Calculated properties

[LDA] SnGeO4 (space group Cmmm), neutral Ge vacancy, 24-atom cell: calculated largest gap near E_F = 1.180 eV, calculated gap between the highest occupied and lowest unoccupied levels = 0.000 eV
[HSE06@PBE] B-Nb2O5: calculated largest gap near E_F = 4.507 eV, calculated gap between the highest occupied and lowest unoccupied levels = 4.507 eV; vs observed: Nb2O5 (phase not stated): band gap = 3.4 eV (approximate)
[PBEsol] ordered In0.5Ga0.5Se, 2D sheet, +2% in-plane biaxial strain: calculated largest gap near E_F = 1.289 eV, calculated gap between the highest occupied and lowest unoccupied levels = 1.289 eV
[HSE06] LuScSi2O7 (space group C2), neutral missing O atom (site 1 of 4), 33 atoms per supercell: calculated largest gap near E_F = 4.236 eV, calculated gap between the highest occupied and lowest unoccupied levels = 4.236 eV